| crystal | space group | lab value | method | result |
|---|---|---|---|---|
| selenium dioxide (SeO2) | Ama2, no. 40 | SeO2 (downeyite, P42/mbc): density = 4.161 g/cm³ (X-ray) | r2SCAN+rVV10 | density 4.42 g/cm³; energy above competing phases 7 meV/atom; cohesive energy 3.55 eV/atom |
| MnAs2O6 | P-31m | - | r2SCAN+U+rVV10 | density 5.35 g/cm³; energy above competing phases -78 meV/atom |
| Mn2TiIrO6 | R3, no. 146 | - | r2SCAN+U | density 6.76 g/cm³; states at Fermi level 0.312 per eV per atom |
| Mn2TiNbO6 | R3, no. 146 | - | r2SCAN | density 5.19 g/cm³; cohesive energy 6.05 eV/atom; states at Fermi level 0.36 per eV per atom |